Calculated properties

| compound | case | functional | remark | minimum nonbonded F(ads)···Ge(surf) distance [angstrom] | maximum change in W–F bond length upon adsorption [angstrom] |
|---|---|---|---|---|---|
| WF6 on the 2×1 Ge(100) surface, each dimer half SH- and half H-terminated, with the SH ends all on one side of the row | coverage 0.78 per nm², intact | r2SCAN+rVV10 | the gap nearly closes, so it's sensitive to the cell and method | 3.19 | 0.011 |